First-principles data

A neutral Nb vacancy in tetragonal PrNb2Ir2 in #139 was studied in DFT-r2SCAN (remark: 4f moments left out), where its change of the net moment by a vacancy equals 0.00 μB.

A neutral O vacancy in rhombohedral ZnScGaO4 in #160 was studied in DFT-r2SCAN, where its change of the net moment by a vacancy equals 0.00 μB.

Within r2SCANh, a neutral O vacancy in monoclinic Sc2Ti2O7 in #12 is found to have a change of the net moment by a vacancy of 0.00 μB.

Within DFT-r2SCAN, a neutral O vacancy in tetragonal Ba2NiScPO3 in #129 is found to have a change of the net moment by a vacancy of 0.93 μB.

A neutral Nb vacancy in tetragonal Nb4VGe3 in #140 was studied in DFT-r2SCAN, where its change of the net moment by a vacancy equals 0.00 μB.

Within DFT-PBEsol, a neutral Pd vacancy in zvyagintsevite (Pd3Pb) is found to have a change of the net moment by a vacancy of 0.00 μB.

A neutral Y vacancy in hexagonal YAgPb in #189 was studied in DFT-r2SCAN, where its change of the net moment by a vacancy equals 0.00 μB.

Within r2SCANh, a neutral O vacancy in trigonal CoAs2O6 in #162 is found to have a change of the net moment by a vacancy of 0.00 μB.

A neutral Zn vacancy in tetragonal LiIr2Zn4 in #139 was studied in DFT-r2SCAN, where its change of the net moment by a vacancy equals 0.00 μB.

Within DFT-r2SCAN, a neutral N vacancy in Fe8N in I4/mmm is found to have a change of the net moment by a vacancy of 0.49 μB.

Within DFT-r2SCAN, a neutral Se vacancy in Cu2MgSiSe4 in Pmn21 is found to have a change of the net moment by a vacancy of 0.00 μB.

A neutral Mn vacancy in cubic Li2Mn3F8 in #212 was studied in r2SCAN+U, where its change of the net moment by a vacancy equals -7 μB.

A neutral Se vacancy in orthorhombic Na2ZnSe2 in #72 was studied in DFT-HSE06, where its change of the net moment by a vacancy equals 0.00 μB.

Within DFT-HSE06, a neutral O vacancy in MgCd2O3 in Cmc21 is found to have a change of the net moment by a vacancy of 0.00 μB.

Within r2SCAN+rVV10, a neutral Te vacancy in orthorhombic AgGe2Te3 in #71 is found to have a change of the net moment by a vacancy of 0.00 μB.

Within r2SCAN+rVV10, a neutral Te vacancy in MgGa2Te4 in I-4 is found to have a change of the net moment by a vacancy of 0.00 μB.

Within DFT-r2SCAN, a neutral O vacancy in tetragonal Zn2VO4 in #91 is found to have a change of the net moment by a vacancy of 2 μB.

Within r2SCAN+rVV10, a neutral Te vacancy in tetragonal CdZn3Te4 in #121 is found to have a change of the net moment by a vacancy of 0.00 μB.

Within r2SCAN+rVV10, a neutral Mg vacancy in monoclinic Mg2CdTe3 in #9 is found to have a change of the net moment by a vacancy of 0.00 μB.

A neutral Ta vacancy in β-tantalum oxynitride in #14 was studied in DFT-r2SCAN, where its change of the net moment by a vacancy equals 1 μB.

Within DFT-r2SCAN, a neutral Cr vacancy in monoclinic CrSb2S4Br in #12 is found to have a change of the net moment by a vacancy of 2.59 μB.

Within r2SCAN+rVV10, a neutral Se vacancy in orthorhombic copper zinc silicon selenide in #31 is found to have a change of the net moment by a vacancy of 0.00 μB.

Within DFT-r2SCAN, a neutral N vacancy in orthorhombic CaLu2ZrN4 in #42 is found to have a change of the net moment by a vacancy of 0.00 μB.

A neutral Te vacancy in NaBiGeTe3 in P3m1 was studied in r2SCAN+rVV10, where its change of the net moment by a vacancy equals 0.00 μB.

Within DFT-r2SCAN, a neutral O vacancy in orthorhombic Ca2AlTiO5 in #46 is found to have a change of the net moment by a vacancy of 0.06 μB.

Within DFT-r2SCAN, a neutral W vacancy in hexagonal WRu7 in #187 is found to have a change of the net moment by a vacancy of 0.00 μB.

A neutral In vacancy in orthorhombic Sr3Pt4In4 in #71 was studied in DFT-r2SCAN, where its change of the net moment by a vacancy equals 0.00 μB.

Within r2SCAN+rVV10, a neutral Ag vacancy in orthorhombic silver sulfide in #63 is found to have a change of the net moment by a vacancy of 0.00 μB.

Within DFT-r2SCAN, a neutral N vacancy in Sc3Zr2N4 in R-3m is found to have a change of the net moment by a vacancy of 0.03 μB.

A neutral S vacancy in monoclinic Cu2ZnSiTe3S in #8 was studied in DFT-r2SCAN, where its change of the net moment by a vacancy equals 0.00 μB.

Within r2SCAN+rVV10, a neutral Sb vacancy in orthorhombic LiSbSe2 in #62 is found to have a change of the net moment by a vacancy of 1 μB.

Within DFT-r2SCAN, a neutral O vacancy in RhO2 in P42/mnm is found to have a change of the net moment by a vacancy of -1.63 μB.